Compound	Space group	System	Functional	Vacuum work function [eV]
B2 ScCd(110) surface	Pm-3m, No. 221	7.4 Å film	DFT-PBEsol	4.00
PtCoGeSi	P4mm	(110) surface, 7.0 Å film	DFT-PBEsol	4.96
SnSi	-	(100) film, about 11 Å thick, with Al for the outermost Si	DFT-PBE	4.18
chromium gallium carbide MAX phase(10-10) surface	-	9.8 Å film	DFT-PBEsol	4.02